HSE06 predicts that a neutral missing sulfur atom (v_S) (site 1 of 2) in Y8C3NS4 [R-3m] (32-atom host supercell) has an electronic DOS in a window of about ±0.4 eV centered on the Fermi energy of 0.161 states/eV per atom. vdW-DF3-opt1 predicts that a neutral missing iridium atom (v_Ir) in Sr2Ir3Rh [R-3m] (24-atom host supercell) has an electronic DOS in a window of about ±0.4 eV centered on the Fermi energy of 1.051 states/eV per atom. HISS predicts that a neutral Se vacancy in Sr2Cu3Se2O2 [I4/mmm] (36-atom cell) (remark: doubtful: a missing or small moment may come from starting with too little spin, or none) has an electronic DOS in a window of about ±0.4 eV centered on the Fermi energy of 0.134 states/eV per atom. AM05 predicts that Ti2SnN [P6_3/mmc] has an electronic DOS in a window of about ±0.4 eV centered on the Fermi energy of 0.660 states/eV per atom. r2SCAN predicts that neutral oxygen at an interstitial site (O_i) in Mg2RhIn3 [Pmma] (24-atom host supercell) has an electronic DOS in a window of about ±0.4 eV centered on the Fermi energy of 0.346 states/eV per atom. r²SCAN+SOC gives a neutral silver-on-scandium antisite (Ag_Sc) (14-fold site) in Sc4Ag2ZnAl [R-3m] (32-atom host supercell) an electronic DOS in a window of about ±0.4 eV centered on the Fermi energy of 0.731 states/eV per atom. PBEsol predicts that WP [P-6m2] has an electronic DOS in a window of about ±0.4 eV centered on the Fermi energy of 0.394 states/eV per atom. HSE06 gives InGa2N2As [P3m1] an electronic DOS in a window of about ±0.4 eV centered on the Fermi energy of 0.063 states/eV per atom. PBEsol predicts that a hafnium-on-scandium substitution (Hf_Sc) in ScAu2AgGa2 [P-3m1] (1 of 6 replaced) has an electronic DOS in a window of about ±0.4 eV centered on the Fermi energy of 0.444 states/eV per atom. PBEsol gives Co2AlSi2 [P-3m1] an electronic DOS in a window of about ±0.4 eV centered on the Fermi energy of 0.332 states/eV per atom. PBEsol predicts that LaRuIn5 [P4/mmm] has an electronic DOS in a window of about ±0.4 eV centered on the Fermi energy of 0.439 states/eV per atom. r²SCAN-L predicts that a neutral missing hafnium atom (v_Hf) in Hf2ZnC [R-3m] (28-atom host supercell) has an electronic DOS in a window of about ±0.4 eV centered on the Fermi energy of 0.440 states/eV per atom. LDA predicts that a neutral copper-on-iridium antisite (Cu_Ir) in IrCuO4 [I4_1md] (24-atom host supercell) has an electronic DOS in a window of about ±0.4 eV centered on the Fermi energy of 0.705 states/eV per atom. WC gives Hf2CS [R3m] an electronic DOS in a window of about ±0.4 eV centered on the Fermi energy of 0.152 states/eV per atom. HSE06 predicts that a neutral Sr vacancy in SrMgRh4 [F-43m] (24-atom cell) has an electronic DOS in a window of about ±0.4 eV centered on the Fermi energy of 0.478 states/eV per atom. mBEEF gives ZrVRh6 [P4/mmm] an electronic DOS in a window of about ±0.4 eV centered on the Fermi energy of 0.667 states/eV per atom.